First-principles data

1. triclinic strontium copper iron oxide Sr16Cu7FeO28 (P1): HSE06 (remark: the magnetic order is undecided) magnetic moment 0.06 μ_B/atom